Simulation summary

tetragonal CrCu2O8Sr2Y (space group P4/mmm, #123)
functional: r2SCAN+U
number of electrons in occupied 2p states per O atom: 5.1
occupied O 2p band centre relative to the VBM: -3.02 eV

tetragonal NbSn2Ti5 (space group I4/mmm, #139)
functional: r²SCAN
number of electrons in occupied 3d states per Ti atom: 2.9
band center ε_3d − E_F of occupied Ti states: -1.33 eV
number of electrons in occupied 4d states per Nb atom: 4.6
band center ε_4d − E_F of occupied Nb states: -1.47 eV
number of electrons in occupied 5s states per Sn atom: 1.3
band center ε_5s − E_F of occupied Sn states: -8.35 eV

orthorhombic NiRh2Y2 (space group Immm, #71)
functional: r²SCAN
number of electrons in occupied 4d states per Y atom: 2.0
band center ε_4d − E_F of occupied Y states: -2.45 eV
number of electrons in occupied 3d states per Ni atom: 8.8
band center ε_3d − E_F of occupied Ni states: -1.52 eV
number of electrons in occupied 4d states per Rh atom: 8.4
band center ε_4d − E_F of occupied Rh states: -2.52 eV

trigonal CoCuH6Na2 (space group P-3m1, #164)
functional: r²SCAN
number of electrons in occupied 3d states per Co atom: 8.0
occupied Co 3d band centre relative to the VBM: -1.80 eV
number of electrons in occupied 3d states per Cu atom: 9.8
occupied Cu 3d band centre relative to the VBM: -1.93 eV
number of electrons in occupied 1s states per H atom: 1.3
occupied H 1s band centre relative to the VBM: -4.49 eV

cubic Al5Bi3O12 (space group Ia-3d, #230)
functional: r²SCAN
number of electrons in occupied 2p states per O atom: 5.1
occupied O 2p band centre relative to the VBM: -3.17 eV

triclinic C28H32MnN10O8 (space group P-1, #2)
functional: r2SCAN+rVV10
number of electrons in occupied 2p states per N atom: 3.0
occupied N 2p band centre relative to the VBM: -6.74 eV
number of electrons in occupied 1s states per H atom: 0.6
occupied H 1s band centre relative to the VBM: -7.66 eV

C13H19N3O5 (space group P21)
functional: r2SCAN+rVV10
number of electrons in occupied 2p states per N atom: 3.6
occupied N 2p band centre relative to the VBM: -6.99 eV

rhombohedral F6KRb2Sn (space group R-3m, #166)
functional: r²SCAN
number of electrons in occupied 4p states per Rb atom: 6.0
occupied Rb 4p band centre relative to the VBM: -10.67 eV
number of electrons in occupied 3p states per K atom: 6.0
occupied K 3p band centre relative to the VBM: -12.98 eV
number of electrons in occupied 5s states per Sn atom: 1.1
occupied Sn 5s band centre relative to the VBM: -4.87 eV

hexagonal Cu2PdZn6 (space group P-62m, #189)
functional: r²SCAN
number of electrons in occupied 4d states per Pd atom: 9.6
band center ε_4d − E_F of occupied Pd states: -3.51 eV
number of electrons in occupied 3d states per Cu atom: 9.8
band center ε_3d − E_F of occupied Cu states: -3.39 eV
number of electrons in occupied 3d states per Zn atom: 10
band center ε_3d − E_F of occupied Zn states: -7.81 eV

orthorhombic CoGa5Sc6 (space group Cmmm, #65)
functional: r²SCAN
number of electrons in occupied 3d states per Sc atom: 1.9
band center ε_3d − E_F of occupied Sc states: -1.93 eV
number of electrons in occupied 3d states per Co atom: 7.7
band center ε_3d − E_F of occupied Co states: -2.40 eV
number of electrons in occupied 4s states per Ga atom: 1.2
band center ε_4s − E_F of occupied Ga states: -6.73 eV

triclinic C10H12AgN3O6 (space group P-1, #2)
functional: r2SCAN+rVV10
number of electrons in occupied 4d states per Ag atom: 9.8
occupied Ag 4d band centre relative to the VBM: -2.28 eV
number of electrons in occupied 2p states per C atom: 2.8
occupied C 2p band centre relative to the VBM: -5.62 eV
number of electrons in occupied 2p states per O atom: 4.7
occupied O 2p band centre relative to the VBM: -4.63 eV

orthorhombic CuKO2Rb2 (space group Pnnm, #58)
functional: r²SCAN
number of electrons in occupied 4p states per Rb atom: 5.9
occupied Rb 4p band centre relative to the VBM: -11.61 eV
number of electrons in occupied 3p states per K atom: 5.9
occupied K 3p band centre relative to the VBM: -14.51 eV
number of electrons in occupied 3d states per Cu atom: 9.5
occupied Cu 3d band centre relative to the VBM: -1.69 eV

trigonal In7La2Mg12 (space group P-3, #147)
functional: r²SCAN
number of electrons in occupied 5d states per La atom: 2.3
band center ε_5d − E_F of occupied La states: -1.83 eV
number of electrons in occupied 4f states per La atom: 0.1
band center ε_4f − E_F of occupied La states: -0.97 eV
number of electrons in occupied 5s states per In atom: 1.5
band center ε_5s − E_F of occupied In states: -5.77 eV

triclinic PdC6N4H8Cl2 (space group P-1, #2)
functional: r2SCAN+rVV10
number of electrons in occupied 4d states per Pd atom: 8.7
occupied Pd 4d band centre relative to the VBM: -1.69 eV
number of electrons in occupied 2p states per C atom: 2.9
occupied C 2p band centre relative to the VBM: -5.05 eV
number of electrons in occupied 2p states per N atom: 3.3
occupied N 2p band centre relative to the VBM: -5.96 eV

orthorhombic BCoMgO4 (space group Pnma, #62)
functional: r2SCAN+U
number of electrons in occupied 3d states per Co atom: 7.2
occupied Co 3d band centre relative to the VBM: -1.73 eV
number of electrons in occupied 2p states per B atom: 0.9
occupied B 2p band centre relative to the VBM: -5.29 eV
number of electrons in occupied 2p states per O atom: 5.1
occupied O 2p band centre relative to the VBM: -3.24 eV

Na3Mg2SbO6 (space group C2/m)
functional: r²SCAN
number of electrons in occupied 5s states per Sb atom: 0.7
occupied Sb 5s band centre relative to the VBM: -6.83 eV
number of electrons in occupied 5p states per Sb atom: 1.1
occupied Sb 5p band centre relative to the VBM: -3.67 eV
number of electrons in occupied 2p states per O atom: 5.3
occupied O 2p band centre relative to the VBM: -1.45 eV

Y3CoSn3 (space group C2/m)
functional: r²SCAN
number of electrons in occupied 5p states per Sn atom: 3.0
band center ε_5p − E_F of occupied Sn states: -2.51 eV

monoclinic Cu3Ti4Zn2 (space group C2/m, #12)
functional: r²SCAN
number of electrons in occupied 3d states per Ti atom: 3.1
band center ε_3d − E_F of occupied Ti states: -1.54 eV
number of electrons in occupied 3d states per Cu atom: 9.7
band center ε_3d − E_F of occupied Cu states: -3.41 eV
number of electrons in occupied 3d states per Zn atom: 9.9
band center ε_3d − E_F of occupied Zn states: -7.25 eV

monoclinic Ba8In3Zn2 (space group P2/m, #10)
functional: r²SCAN
number of electrons in occupied 5p states per Ba atom: 6.0
band center ε_5p − E_F of occupied Ba states: -14.41 eV
number of electrons in occupied 3d states per Zn atom: 10
band center ε_3d − E_F of occupied Zn states: -7.02 eV
number of electrons in occupied 5s states per In atom: 1.6
band center ε_5s − E_F of occupied In states: -4.95 eV

rhombohedral HRbS (space group R3m, #160)
functional: r2SCAN+rVV10
number of electrons in occupied 4p states per Rb atom: 6.0
occupied Rb 4p band centre relative to the VBM: -9.78 eV
number of electrons in occupied 1s states per H atom: 0.6
occupied H 1s band centre relative to the VBM: -5.37 eV
number of electrons in occupied 3p states per S atom: 5.0
occupied S 3p band centre relative to the VBM: -1.16 eV

tetragonal B2CPd2Y (space group I4/mmm, #139)
functional: r²SCAN
number of electrons in occupied 2p states per C atom: 3.4
band center ε_2p − E_F of occupied C states: -5.15 eV

orthorhombic Co3FeGe (space group Cmcm, #63)
functional: r²SCAN
number of electrons in occupied 3d states per Fe atom: 6.6
band center ε_3d − E_F of occupied Fe states: -3.50 eV
number of electrons in occupied 3d states per Co atom: 7.9
band center ε_3d − E_F of occupied Co states: -2.69 eV
number of electrons in occupied 4s states per Ge atom: 1.4
band center ε_4s − E_F of occupied Ge states: -10.32 eV

Ba4SrBi3O12 (space group C2/m)
functional: r²SCAN
number of electrons in occupied 5p states per Ba atom: 5.9
band center ε_5p − E_F of occupied Ba states: -11.75 eV
number of electrons in occupied 6s states per Bi atom: 1.1
band center ε_6s − E_F of occupied Bi states: -9.41 eV
number of electrons in occupied 6p states per Bi atom: 1.2
band center ε_6p − E_F of occupied Bi states: -4.66 eV

triclinic C8H11Cl2N3O4 (space group P-1, #2)
functional: r2SCAN+rVV10
number of electrons in occupied 2p states per N atom: 3.9
occupied N 2p band centre relative to the VBM: -5.01 eV
number of electrons in occupied 3p states per Cl atom: 5.1
occupied Cl 3p band centre relative to the VBM: -2.77 eV